When Cs3AuSi4 (Pmmn) is calculated with r2SCAN shifted to the HSE06 gap, the absorption coefficient at 589 nm from direct transitions is 20 per μm.
When Ba3Sb2P (P-62m) is calculated with r2SCAN+rVV10 shifted to the HSE06 gap, the absorption coefficient at 589 nm from direct transitions is 12 per μm.
We ran r2SCAN+rVV10 shifted to the HSE06 gap on LiIn5Cl6 (C2/m) and found that its absorption coefficient at 589 nm from direct transitions is 6.6 per μm.
We ran r2SCAN shifted to the HSE06 gap on Ba₂Ag₂F₇ (barium silver fluoride) (C2/m, no. 12) and found that its absorption coefficient at 589 nm from direct transitions is 9.8 per μm and its ideal solar conversion efficiency of a 0.5 micron thick PV cell without phonon-assisted absorption is 16.8 %.
We ran r2SCAN shifted to the HSE06 gap on Na₂Hg₂IrO₆ (sodium mercury iridium oxide) (C2/m, no. 12) and found that its absorption coefficient at 589 nm from direct transitions is 3.7 per μm.
When CsNaPdH₂ (cesium sodium palladium hydride) (I4mm, no. 107) is calculated with r2SCAN shifted to the HSE06 gap, the absorption coefficient at 589 nm from direct transitions is 28 per μm.
When C₁₆H₁₆O₂ (P2₁/c, no. 14) is calculated with r2SCAN+rVV10 shifted to the HSE06 gap, the absorption coefficient at 589 nm from direct transitions is 35 per μm.
When GaGeCl (Cmcm) is calculated with r2SCAN+rVV10 shifted to the HSE06 gap, the absorption coefficient at 589 nm from direct transitions is 6.9 per μm.
When Ti2V4O9 (P-3c1) is calculated with r2SCAN+U shifted to the HSE06 gap, the absorption coefficient at 589 nm from direct transitions is 37 per μm.
We ran r2SCAN+U shifted to the HSE06 gap on SrGaMoO₅ (strontium gallium molybdenum oxide) (C2/c, no. 15) and found that its absorption coefficient at 589 nm from direct transitions is 9.1 per μm.
When Rb₂CuCl₇ (rubidium copper chloride) (I4/mmm, no. 139) is calculated with r2SCAN+rVV10 shifted to the HSE06 gap, the absorption coefficient at 589 nm from direct transitions is 42 per μm.
We ran r2SCAN+rVV10 shifted to the HSE06 gap on KBa₄Cl₁₀ (potassium barium chloride) (C2/m, no. 12) and found that its absorption coefficient at 589 nm from direct transitions is 4.7 per μm.